First-principles data

According to DFT-PBEsol, Co6CrW4Si [R-3m, No. 166] has a bulk modulus K of 317 GPa. At the r²SCAN+rVV10 level, PdRuFe2P4 [P2_1/m, No. 11] shows a magnetic moment per atom of 0.01 Bohr magnetons per atom. According to DFT (r2SCAN), Fe2Sc3Ge3 [Cmcm, No. 63] has a formation enthalpy of -0.62 eV atom⁻¹. At the hybrid DFT (HSE06) level, Sc3Al5O12 [Ia-3d] shows a calculated E_gap of 5.84 eV.